Q: What does r2SCAN on HSE06 geometries give for Rh incorporated on the Mg sublattice in MgO (magnesium oxide) (Fm-3m) (charge -1, spin 1, about Oh symmetry, nucleus: Rh with 6 O at 2.28 Å, part of the defect and with the most spin) (remark: transition-metal guests' couplings missed their lab check; the orbital term is left out, and may be large)?
A: The isotropic ¹⁰³Rh hyperfine coupling a is 83.9 MHz and the axial ¹⁰³Rh hyperfine coupling b (A∥ = a + 2b) is 0.00 MHz.

Q: What does DFT-HSE06 give for Rh incorporated on the In sublattice in c-indium(III) oxide (charge +1, spin 1/2, on the In site with 6 O at a mean 2.18 Å, about Ci symmetry, nucleus: Rh with 6 O at 1.99 to 2.05 Å, part of the defect and with the most spin) (remark: transition-metal guests' couplings missed their lab check; the orbital term is left out, and may be large)?
A: The isotropic ¹⁰³Rh hyperfine coupling a is 39.9 MHz and the axial ¹⁰³Rh hyperfine coupling b (A∥ = a + 2b) is 25.4 MHz.